First-principles data

r2SCAN+rVV10 gives an isolated slab with 6 metal-atom layers built from bulk P42/nmc HfO2 in the (001) orientation (orientation referred to a 3.6 Å × 3.6 Å × 5.2 Å cell, in-plane strain ε_xx = ε_yy = -3%, uncovered faces) (remark: not checked against measurements; the k-mesh can miss a band edge) an ionisation energy (mean of both faces) of 8.08 eV, an electron affinity (mean of both faces) of 3.59 eV and a calculated band gap (counting any surface states) of 4.50 eV.

r2SCAN+rVV10 gives a substrate-free Hf0.5Zr0.5O2 film with a thickness of 5 cation layers, cut parallel to the (111) plane of the polar Pca21 crystal (polar c axis, layer-by-layer Hf/Zr ordering, OH⁻ and H⁺ adsorbed on the positive and negative faces respectively, each at 1 per 45 Å²) (remark: not checked against measurements; sensitive to the arrangement of H; the k-mesh can miss a band edge) an ionisation energy (polarization's positive face) of 6.57 eV, an ionisation energy (polarization's negative face) of 6.02 eV, an electron affinity (polarization's positive face) of 2.43 eV, an electron affinity (polarization's negative face) of 1.88 eV and a calculated band gap (counting any surface states) of 4.14 eV.

r2SCAN+rVV10 gives a substrate-free ZrO2 film with a thickness of 5 cation layers, cut parallel to the (111) plane of the polar Pca21 crystal (polar axis [001], HF-covered surfaces (4 HF/46 Å² each)) (remark: not checked against measurements; some molecules are loosely bound and turn easily; sensitive to the arrangement of H; the k-mesh can miss a band edge) an ionisation energy (polarization's positive face) of 6.09 eV, an ionisation energy (polarization's negative face) of 8.36 eV, an electron affinity (polarization's positive face) of 2.53 eV, an electron affinity (polarization's negative face) of 4.80 eV and a calculated band gap (counting any surface states) of 3.56 eV.